Al2SeS2 (Cc, #9) / r2SCAN+rVV10 / net magnetic moment μ 0.00 μ_B/atom
Sc3Se2S2 (C2/m, #12) / r2SCAN+rVV10 / net magnetic moment μ 0.00 μ_B/atom
ScTaGe (P4/nmm) / r2SCAN+rVV10 / calculated band-gap energy 0.00 eV
Sc3LaTe6 (P2_1/m, #11) / r2SCAN / D_calc 5.67 g/cm3 / energy relative to competing phases 36 meV per atom / cohesive energy per atom 4.48 eV atom⁻¹
TiMoN2 (Pmmn) / HSE06 / volume 9.5 Å³ per atom
SrCu2O2 (I41/amd) / r2SCANh / net magnetic moment μ 0.00 μ_B/atom
Ga3ZnON3 (P1, #1) / the study of doping limits (r2SCAN, against HSE06's band edges) / upper limit of the Fermi level under n-type doping, measured down from the CBM 0.12 eV / lowest Fermi level attainable by p-type doping, referenced to the VBM 2.17 eV
Mn2LaPN (Cmcm, #63), (1 1 2)-oriented surface / r2SCAN (remark: on (112), nearest to Mn) / r2SCAN activation energy for H2 dissociation from the gas phase 0.05 eV
In3SbS6 (P2_1/m, #11) / r2SCAN+rVV10 / D_calc 4.76 g/cm3 / energy relative to competing phases 32 meV per atom / cohesive energy per atom 3.55 eV atom⁻¹
HgInGaSe4 (I-4), (103) surface / r2SCAN+rVV10 / surface energy 0.58 J/m^2
Hf3O (R-3c, #167), (11-20)-oriented surface / r2SCAN / electron work function 3.76 eV
chalcopyrite InLiTe2 / G0W0 from r2SCAN (with r2SCAN's spin-orbit coupling added) / calculated minimum direct gap minus fundamental gap from G0W0 with spin-orbit coupling 0.00 eV
Zn4RuY2 (P4/nmm, #129) / r2SCAN / D_calc 7.12 g/cm3 / energy relative to competing phases -30 meV per atom / cohesive energy per atom 3.35 eV atom⁻¹ / density of states at the Fermi energy 0.13 per eV per atom
VTaI6 (P-31m, #162) / r2SCAN / volume 38.9 Å³ per atom
Sr2LiNH2 (Pnma, #62) / r2SCAN / D_calc 3.27 g/cm3 / energy relative to competing phases 46 meV per atom / cohesive energy per atom 3.06 eV atom⁻¹
Ga2Co5Fe (I4/mmm, #139) / r2SCAN+rVV10 / equilibrium crystal shape (ECS) elongation 1 / flatness of the equilibrium crystal habit 1.01 / weighted surface energy γ̄ (Wulff shape) 2.33 J/m^2 / energy of formation of a 5 nm nanocrystal 0.069 eV atom⁻¹ / particle sphericity from the Wulff construction 0.94
CdZr2N (Cmcm, #63) / r2SCAN / net magnetic moment μ 0.00 μ_B/atom
Ga2Cu2Se3S (C2, #5) / HSE06 / volume 21.3 Å³ per atom
GdLiO2 (Pnma, #62) / r2SCAN+U, at the ground state's structure / estimated depth of the Ce³⁺ 5d level below the conduction band edge 0.50 eV
Mo7FeBa24O48 (P1, #1) / r2SCAN (remark: the magnetic order is undecided) / net magnetic moment μ 0.05 μ_B/atom
Sn2PtLa (Immm, #71) / r2SCAN / enthalpy of formation -0.95 eV atom⁻¹
Fe5Ga3 (Cmmm), (221) surface / r2SCAN (remark: on (221), next to Fe) / E_ads(dissociated N2, adjacent fragments, r2SCAN) -0.51 eV
Ga2Ag2SeS3 (C2, #5), neutral silver vacancy (V_Ag), Ag-rich regime / r2SCAN+rVV10 / defect formation enthalpy ΔHf 0.87 eV
Sn(SeO4)2 (P-3) / r2SCAN / shear modulus G 24 GPa / E-modulus 55 GPa